Simulation summary

SG4 predicts that trigonal GaIn2AsSb2 (space group P3m1) (-0.75% isotropic strain within the (0001) plane) has a lowest optical phonon at the zone centre (negative if imaginary) of 20.75 cm⁻¹.
GGA-PBEsol predicts that Zr2Si (space group I4/mcm) (-1.6% biaxial strain in the (001) plane) has a lowest optical phonon at the zone centre (negative if imaginary) of 139.1 cm⁻¹.
r2SCAN meta-GGA gives Cu2CdSnTe4 (space group I-42m) (+2.25% uniaxial strain along [100], other dimensions held) a lowest optical phonon at the zone centre (negative if imaginary) of 45.75 cm⁻¹.
HSE06 hybrid DFT gives rhombohedral Cd3Mg2S3Se2 (space group R3m) (-1.5% isotropic strain within the (0001) plane) a lowest optical phonon at the zone centre (negative if imaginary) of 27.78 cm⁻¹.
PET-OMat-S (machine-learned potential) predicts that hexagonal vanadium nickel silicide VNiSi (space group P6_3/mmc) has a lowest optical phonon at the zone centre (negative if imaginary) of 75.22 cm⁻¹.
DFT-LDA predicts that tetragonal potassium sodium cadmium sulfide KNaCdS2 (space group I-4m2) has a lowest optical phonon at the zone centre (negative if imaginary) of 62.11 cm⁻¹.
GGA-PBEsol predicts that trigonal Cu2La6SiGeSe14 (space group P3) (uniaxial strain ∥ [1-100]: -3.6%) has a lowest optical phonon at the zone centre (negative if imaginary) of 41.82 cm⁻¹.
r²SCAN+D3(BJ) predicts that trigonal titanium platinum selenide TiPt2Se6 (space group P-3m1) has a lowest optical phonon at the zone centre (negative if imaginary) of 24.71 cm⁻¹.